DFT results

r2SCAN+rVV10 on rescaled rev-vdW-DF2 geometries gives W in place of one Co atom 1.9 Å below the Co/Si-terminated CoSi2(110) surface (remark: the same calculation in rev-vdW-DF2 missed its lab check on pure metals) a substitution energy (W taken from solid W, Co returned to ferromagnetic solid Co) of 2.55 eV.
r2SCAN+rVV10 on rescaled rev-vdW-DF2 geometries gives Sn-substituted NbSi2(10-12) (Si-terminated, one Si → Sn, site depth 4.1 Å) (remark: the same calculation in rev-vdW-DF2 missed its lab check on pure metals) a substitution energy (Sn taken from solid α-Sn, Si returned to solid Si) of 1.50 eV.